DFT results

| formula | symmetry | case | theory | remark | result |
|---|---|---|---|---|---|
| LaCO | C2/m | - | r2SCAN meta-GGA | - | crystal density 5.34 g/cc; energy above the convex hull of competing phases 34 meV/atom; cohesive energy of the solid 6.92 eV atom⁻¹ |
| B3 beryllium monosulfide | - | - | r2SCAN meta-GGA | - | theoretical smallest direct band-gap energy E_g,dir 6.21 eV |
| SrZnSnSe4 | Ama2 | temperature: 300 | Boltzmann equation in PET-MAD, on a structure that the potential relaxed and DFT didn't | - | average phonon thermal conductivity at 300 K from Boltzmann transport with an ML potential 1.50 W/mK; maximum directional lattice thermal conductivity κ_lat at T = 300 K (BTE with MLIP force constants) 1.86 W/mK; smallest principal value of the MLIP-based BTE lattice thermal conductivity tensor at 300 K 1.23 W/mK; ratio of largest to smallest principal lattice thermal conductivity at 300 K from the phonon Boltzmann equation with a machine-learnt potential 1.51; average isotopically pure lattice thermal conductivity at 300 K (BTE, machine-learning potential) 1.52 W/mK; phonon ⟨Γ/ω⟩ at 300 K (MLIP, BTE) 2.09 % |
| LiAsF6·3H2O | P6_3mc | - | r²SCAN+rVV10 | - | bulk modulus 24 GPa |
| Na2PtS3 (sodium platinum sulfide) | C2/m | - | HSE06 hybrid DFT | - | theoretical smallest direct band-gap energy E_g,dir 2.33 eV; theoretical SOC-corrected band gap 2.10 eV |
| La2HfO5 | Pnma | (210) surface | r2SCAN meta-GGA | - | E_vac − E_VBM 5.97 eV |
| Li3Au13 | Im-3m | - | anisotropic Eliashberg theory in r²SCAN | - | r2SCAN superconducting critical temperature from the anisotropic Eliashberg equations 0.0 K |
| CsLaNb2O7 | P4/mmm | (001) surface | r²SCAN+rVV10 | may be polar | surface formation energy 1.36 J m-2 |